DFT results

tetragonal Au2 Ba1 In1 Sn1(110) slab (space group P4/nmm), 7.3 Å thin film
functional: PBEsol
mean density of states in a window of roughly ±0.2 eV centred on EF: 0.582 states/eV per atom